DFT results

Within r²SCAN, a neutral Si vacancy defect (Vac_{Si}) (next to 5 Si and 5 W) in TaW₂Si₆ (C2/m) (27 atoms per supercell) is found to have a density of states within about 0.4 eV of the Fermi level of 0.309 states/eV per atom.

A neutral P interstitial in GaBPAs (R3m) (28-atom cell) was studied in LDA, where its density of states within about 0.4 eV of the Fermi level equals 0.149 states/eV per atom.

V2AlC MAX phase (P63/mmc) was studied in r²SCAN, where its density of states within about 0.4 eV of the Fermi level equals 0.524 states/eV per atom.

Within r²SCAN, neutral Si on the Ge site (Si_{Ge}) in Ir₄SiGe₃ (R3) (32 atoms per supercell) is found to have a density of states within about 0.4 eV of the Fermi level of 0.172 states/eV per atom.

Within r²SCAN, Zr at the Nb position (Zr_{Nb}) (6-fold site) in Nb₄InC₃ (P6₃/mmc) (with 12.5% zirconium) is found to have a density of states within about 0.4 eV of the Fermi level of 0.254 states/eV per atom.

rock-salt TaC (Fm-3m) was studied in r²SCAN, where its density of states within about 0.4 eV of the Fermi level equals 0.294 states/eV per atom.

Sn at the Ge position (Sn_{Ge}) in Hf₃Ge₂ (P4/mbm) (1 in every 12 substituted) was studied in LAK, where its density of states within about 0.4 eV of the Fermi level equals 0.540 states/eV per atom.

A neutral S vacancy defect (Vac_{S}) (site 1 of 3) in Ti₆SeS₅ (P6̄m2) (36 atoms per supercell) was studied in PBEsol, where its density of states within about 0.4 eV of the Fermi level equals 0.660 states/eV per atom.